Compound; Space group; Theory; Remark; Result
Al4FePd3; P4/mmm; r2SCAN; The state that began with all its spins parallel has lost its moments, and lies 100 meV per spin above this order in r2SCAN, which is far less than parallel spins do in the model. So its spins don't follow the model, and none of these values can be relied on; "AFM ordering temperature (T_N) 439 K; magnon bandwidth 331 meV"
MnO6Sr2Ti; P4/mmm; r2SCAN; -; "AFM ordering temperature (T_N) 89 K; molecular-field ordering temperature 206 K; Θ_CW -268 K; magnon bandwidth 35 meV; spin-wave velocity v_sw (maximum) 14 km s⁻¹; minimum magnon velocity v_min 3.1 km s⁻¹"